DFT results

## Ca₄In₃ [R3̄m, no. 166]
r2SCAN results
absorption of a small sphere in water (400 to 700 nm): 28 μm²/μm³
absorption of a small sphere in water (700 to 1350 nm): 5.4 μm²/μm³

## Mg2ZrNi [P4mm]
r2SCAN results
nearest neighbours (Zr–Ni): 2.68 Å
nearest neighbours (Mg–Ni): 2.72 Å
nearest neighbours (Mg–Mg): 3.11 Å

## BaAg₅Ga₂ [Immm, no. 71]
r2SCAN results
field gradient Vzz (Ba): -5.16 ×10²¹ V/m²
field gradient's asymmetry (Ba): 0.85
quadrupole coupling size (Ba): 29.5 MHz
highest NQR line (Ba): 16.4 MHz
field gradient Vzz (Ga): -5.69 ×10²¹ V/m²
field gradient's asymmetry (Ga): 0.88

## Pt₄CuAl₃ [I4/mmm, no. 139]
r2SCAN results
electrons per atom (filled shells, Pt 5d): 9.1
band centre from the Fermi level (filled shells, Pt 5d): -4.41 eV
electrons per atom (filled shells, Cu 3d): 9.8
band centre from the Fermi level (filled shells, Cu 3d): -2.90 eV
electrons per atom (filled shells, Al 3p): 2.2
band centre from the Fermi level (filled shells, Al 3p): -5.28 eV

## Cu₄O(PO₄)₂ [Pnma, no. 62]
r2SCAN+U results
energy of formation: -1.64 eV/atom

## Bi₃TaO₇ [C222₁, no. 20]
r2SCAN results
electron density of states mass: 0.75 m_e
effective density of conduction states at 300 K: 1.6e+19 per cm³
distance to the next conduction band: 0.26 eV
hole mass: 2.5 m_e
hole density of states mass: 5.7 m_e
effective density of valence states at 300 K: 3.4e+20 per cm³

## Y₄Ni₃MnO₁₂ [P1̄, no. 2]
r2SCAN+U results
mean Bader charge (Y): 2.25 e
mean Bader charge (Ni): 1.39 e
mean Bader charge (Mn): 1.98 e
mean Bader charge (O): -1.26 e

## Co₄RhAl₅ [P4/mmm, no. 123]
r2SCAN results
field gradient Vzz (Rh): 2.39 ×10²¹ V/m²
field gradient's asymmetry (Rh): 0.00

## NiIrSi [Pnma, no. 62]
r2SCAN results
reflectance (450 nm): 51 %
reflectance (550 nm): 53 %
reflectance (633 nm): 58 %
reflectance (650 nm): 58 %

## Ba₂PdPt₄Ga₃ [P4̄m2, no. 115]
r2SCAN results
quadrupole coupling size (Pd): 13.9 MHz
highest NQR line (Pd): 4.16 MHz

## C₉H₁₁N₃O₂ [Cc, no. 9]
r2SCAN+rVV10 results
electrons per atom (filled shells, C 2p): 2.7
band centre from the valence band top (filled shells, C 2p): -5.07 eV
electrons per atom (filled shells, H 1s): 0.6
band centre from the valence band top (filled shells, H 1s): -6.10 eV
electrons per atom (filled shells, O 2p): 4.4
band centre from the valence band top (filled shells, O 2p): -5.12 eV

## Sr₅Co₂N₄ [P4/ncc, no. 130]
r2SCAN results
electron density of states mass: 2.1 m_e
effective density of conduction states at 300 K: 7.5e+19 per cm³
distance to the next conduction band of its spin: 0.00 eV
hole mass: 50 m_e
hole density of states mass: 16 m_e
effective density of valence states at 300 K: 1.6e+21 per cm³